## CuIn2Al2F15 (space group P-1)
hybrid DFT (HSE06) results
theoretical band gap including spin-orbit coupling: 3.69 eV

## Hg3Bi2Sb2 (space group R3m)
r²SCAN+D4 results
total magnetic moment per atom: 0.00 μ_B/atom

## CaHg3Cd3O6(OH)Cl (space group C2/m), (001) surface, against: GaN
HSE06, as a correction to r²SCAN+rVV10 results
HSE06-calculated ionization energy (IE): 9.08 eV
depth of the HSE06 conduction band minimum below the vacuum level: 7.38 eV

## Ir3Pt19Cu2Si12 (space group P-42m), (113) surface
DFT (r2SCAN) results
ΔE_ads of undissociated CH4 at the r²SCAN level: -0.17 eV

## ordered In0.25Al0.75N (space group Cm)
DFT (r2SCAN) results
heat of formation: -1.16 eV/atom

## MnPd6Bi (space group R-3m)
DFT (r2SCAN) results
shear modulus: 45 GPa
elastic modulus: 124 GPa

## Bi7Se11 (space group R-3m), (0001) surface
optB88-vdW results
γ_surf: 0.18 J m-2

## Pb2Sc4Ta3N6 (space group R3m)
DFT (r2SCAN) results
total magnetic moment per atom: 0.00 μ_B/atom

## Cs3BiSe3 (space group P213)
r²SCAN+rVV10 results
density: 4.79 g/cm^3
energy above the convex hull of competing phases: -57 meV per atom
cohesive energy per atom: 3.01 eV/atom

## NaLaTi2Bi2O2 (space group P4/nmm)
r²SCAN+rVV10 results
shear modulus: 38 GPa
elastic modulus: 95 GPa

## Mg2Ni2Zn (space group I4/mmm), (001) surface
learned potential, on a structure that it relaxed and DFT didn't results
E_ads(H) from an ML potential on its own relaxed geometry without DFT relaxation: -0.20 eV
E_ads of CO (MLIP energy and geometry, no DFT relaxation): -0.36 eV
MLIP adsorption energy of H relative to that of CO (MLIP-relaxed structure, no DFT relaxation): 0.15 eV

## TlTcO4 (space group I41/a), (101) surface
r²SCAN+rVV10 results
semilocal ionization energy: 6.19 eV
CBM depth below vacuum (semi-local functional): 3.99 eV

## SrCN2 (space group Pnnm)
DFT (r2SCAN) results
shear modulus: 22 GPa
elastic modulus: 59 GPa

## Pb8ThZr6TcO24 (space group R3)
DFT (r2SCAN) results
density: 8.36 g/cm^3
cohesive energy per atom: 5.96 eV/atom

## Bi4As2Se3 (space group P-3m1)
r²SCAN+rVV10 results
heat of formation: -0.23 eV/atom

## AgCu2TaTe2S2 (space group Cmm2)
DFT (r2SCAN) results
heat of formation: -0.50 eV/atom

## CuZnSiP5 (space group I-4), neutral Cu vacancy, Cu-rich limit
DFT (r2SCAN) results
energy of formation: 1.58 eV

## Cu2NiGe (space group Pmmn)
DFT (LDA) results
shear modulus: 57 GPa
elastic modulus: 156 GPa

## AuHg2Sn (space group Cmce)
r²SCAN+rVV10 results
theoretical bandgap: 0.00 eV

## La2OsC (space group P4/mbm)
DFT (r2SCAN) results
heat of formation: -0.20 eV/atom

## LaTa2VO9 (space group Pna21), (100) surface, on: anion
DFT (r2SCAN) results
energy of adsorption E_ad of H bound to an anion: -1.37 eV

## ScZr2N2 (space group R-3m)
r²SCAN+rVV10 results
theoretical bandgap: 0.00 eV

## V3O7 (space group Pmma)
DFT (r2SCAN) results
compression modulus: 60 GPa

## BeCN2 (space group P-3c1)
hybrid DFT (HSE06) results
theoretical min. direct gap: 3.46 eV

## Dy2CuGa2O7 (space group Pnnm)
DFT (r2SCAN) results
shear modulus: 67 GPa
elastic modulus: 174 GPa

## Cs6Li5AlAs2Te2Se2 (space group Pma2)
r²SCAN+rVV10 results
density: 4.34 g/cm^3
energy above the convex hull of competing phases: 14 meV per atom
cohesive energy per atom: 2.98 eV/atom

## FeNi2 (space group Immm), (101) surface, slab: large
DFT (r2SCAN) results
O adsorption energy (r2SCAN): -0.33 eV

## Na2Ti4O9 (space group P21/m)
r²SCAN+rVV10 results
total magnetic moment per atom: 0.00 μ_B/atom

## IrIn20Sb19 (space group I-4)
r²SCAN+rVV10 results
volume: 34.2 Å³ per atom

## Na3Ga3(TeO6)(AsO4)2 (space group P321)
DFT (PBEsol) results
shear modulus: 30 GPa
elastic modulus: 77 GPa

## LaHf2N3 (space group P63mc)
DFT (r2SCAN) results
volume: 13.3 Å³ per atom

## Ag3Al2V3O12 (space group Ia-3d)
hybrid DFT (HSE06) results
theoretical min. direct gap: 3.48 eV
theoretical band gap including spin-orbit coupling: 3.41 eV